{"compound": "Cd4S3Se", "space_group": "P3m1", "system": "at 8 GPa", "method": "DFT (PBEsol)", "calculated lowest direct bandgap [eV]": 0.844}
{"compound": "AgInB2C2", "space_group": "P-3m1", "method": "PET-OMat-S (machine-learned potential)", "lowest optical-branch frequency at the BZ center (negative for an imaginary mode) [cm^-1]": -97.38}